{"compound": "MgRhF6", "space_group": "C2/m", "method": "r²SCAN+rVV10", "first-neighbor distance r(Rh–F) [Å]": 1.89, "first-neighbor distance r(Mg–F) [Å]": 1.97}
{"compound": "ordered Mg0.25Cd0.75Se(100)", "space_group": "P-43m", "system": "terminated by half a plane of Cd, with 2 Se beneath, from the bulk band edges", "method": "HSE06 hybrid DFT", "E_vac − E_CBM [eV]": 4.2}